First-principles data

At the r2SCAN level, BaRh2SnSb (space group P4/nmm) shows a n(Ba 5p) per atom summed over filled states of 6.0, a barium 5p band centre (filled states only, Fermi level at zero) of -13.29 eV, a n(Rh 4d) per atom summed over filled states of 8.6, a rhodium 4d band centre (filled states only, Fermi level at zero) of -2.32 eV, a n(Sn 5s) per atom summed over filled states of 1.5 and a tin 5s band centre (filled states only, Fermi level at zero) of -7.52 eV.